| Crystal | Space group | System | Method | Remark | Result |
|---|---|---|---|---|---|
| rhombohedral intermetallic PbSnBi₂ | R3m | under 6 GPa | DFT-LDA | - | mean density of states in a window of roughly ±0.2 eV centred on E_F 0.531 states/eV per atom |
| trigonal scandium copper gallium oxide ScCu₂GaO₄ | P-3m1 | - | GW (G0W0 from PBE) | - | theoretical lowest direct band-gap energy E_dir 2.573 eV |
| VWN2 | P-3m1 | on the lattice of CrWN2 | GGA-PBEsol | - | mean distance to the closest neighbouring atom 2.068 Å; average V-site bond length (6 nearest neighbors) 2.044 Å |
| trigonal ordered SnSe₁.₅Te₀.₅ | P-3m1 | in the Pt₂Se₃Te lattice | DFT-LDA | - | theoretical band gap 0.00 eV |
| rhombohedral intermetallic NiPt | R-3m | - | AM05 | - | mean atomic volume 12.9 Å^3/atom |
| SeTeW | - | 2D form | PET-OMat-S (machine-learned potential) | without LO-TO splitting | top zone-centre optical mode 276 cm^-1 |
| rhombohedral cobalt fluoride CoF₃ | R-3c | - | revPBE | - | net magnetic moment μ 0.55 Bohr magnetons per atom |
| trigonal Hg₃S₂Se | P3m1 | - | Stillinger-Weber (force field) | - | B_0 62 GPa |
| Li2FeO3 | C2/m | +1% biaxial strain in the (001) plane | GGA-PBEsol | doubtful: the average over energy may be far from the value at the Fermi level itself, and can even change the other way | spin polarization near the Fermi level -99.49 % |
| trigonal BiGaInN | P3m1 | - | GGA-PBE | - | mean density of states in a window of roughly ±0.2 eV centred on E_F 0.205 states/eV per atom; mean Fermi speed 9.399 10⁵ m/s |
| monoclinic Ge₂O₈PbSi | P2 | - | SevenNet-l3i5 (machine-learned potential) | without LO-TO splitting | top zone-centre optical mode 776 cm^-1 |
| orthorhombic tantalum niobium oxide TaNbO₅ | Pmc2₁ | (001) biaxial strain, ε = -1.5% | GGA-PBE | - | hole effective mass m_h* harmonically averaged over directions 4.347 m_0 |